rhombohedral Ti₂Se₃ (#148) / r²SCAN / ΔEf -1.3 eV per atom
rhombohedral AlSi₃ (#160) / r²SCAN / magnetic moment 0.0 μ_B/atom
Sr2In3N2 (Cmcm) / r²SCAN / cell volume per atom 21 Å³/atom
orthorhombic Ba₂TaO₅ (#71) / r²SCAN / maximum atomic magnetic moment μ_max 0.23 μB / magnetization 0.07 T / magnitude of the spin polarization at the Fermi level 100 % / energy of the lowest non-ferromagnetic order relative to the ferromagnetic state 4 meV per magnetic atom
SmAgUO5 (P212121) / r²SCAN / density ρ 8.40 g/cc / E_hull (compound itself excluded from the hull) 66 meV/atom
CoMoN2 (P63/mmc) / r²SCAN / magnetic moment 0.0 μ_B/atom
orthorhombic LiFeSe₂ (#33) / r2SCAN+rVV10 / cell volume per atom 23 Å³/atom
orthorhombic HgBe₃O₄ (#33) / r2SCAN+rVV10 / cell volume per atom 11 Å³/atom
rhombohedral HfZrSnO₅ (#166) / r2SCAN+rVV10 / magnetic moment 0.0 μ_B/atom
FeNiPd2As2 (P-4m2) / PBEsol+DMFT at 600 K with a fixed double counting / proportion of states on the magnetic ions at the poorer edge of the DMFT band gap, defined as 0 if the gap is absent or set by a broad band 0.00 %
monoclinic Ni₂FeO₃ (#15) / r2SCAN+U / cell volume per atom 10 Å³/atom
orthorhombic HfCrSn₂ (#55), no spin / r²SCAN / cell volume per atom 19 Å³/atom
ZrTiCr2Ge2 (P-62m), (10-12) surface / r²SCAN / surface energy per unit area 2.0 J m⁻²
trigonal NiIn₄C₂ (#147), no spin / r²SCAN / density ρ 6.58 g/cc / cohesive energy of the solid 4.25 eV per atom / electronic DOS g(EF) 0.272 per eV per atom
tetragonal aluminum fluoride (#84) / HSE / computed Eg (direct) 9.39 eV [experimental value: AlF3 (R-3c): band gap = 11.0 eV (approximate value)]
orthorhombic Cu₄WO₅ (#28) / r²SCAN / computed VBM–CBM gap 0.5 eV
Ta2N3 (Cm), no spin / r²SCAN / density ρ 10.81 g/cc / cohesive energy of the solid 7.27 eV per atom / electronic DOS g(EF) 0.077 per eV per atom
MnPd4H (C222), (010) surface / r²SCAN / surface energy per unit area 1.1 J m⁻²
ZnNi3S4 (P3m1) / r2SCAN+rVV10 / ΔEf -0.5 eV per atom
ZnCr2ZrSe6 (Pmma) / r2SCAN+rVV10 (remark: the magnetic order is undecided) / maximum atomic magnetic moment μ_max 2.91 μB / magnetization 0.24 T / energy of the lowest non-ferromagnetic order relative to the ferromagnetic state 0.0 meV per magnetic atom
tetragonal VFe₄Si₂ (#136) / r²SCAN / density ρ 6.38 g/cc / E_hull (compound itself excluded from the hull) 190 meV/atom / cohesive energy of the solid 4.79 eV per atom / electronic DOS g(EF) 0.61 per eV per atom
rhombohedral Ag₂TaSbO₆ (#148), (213̄1) slab / r²SCAN / surface energy per unit area 1.1 J m⁻²
tetragonal La₃V₄O₁₂ (#139), double counting: following, bands: r2scan, kelvin: 600 / r2SCAN+DMFT at 600 K / proportion of states on the magnetic ions at the poorer edge of the DMFT band gap, defined as 0 if the gap is absent or set by a broad band 0.00 %
rhombohedral Zr₅B₄ (#166) / r²SCAN / ΔEf -0.7 eV per atom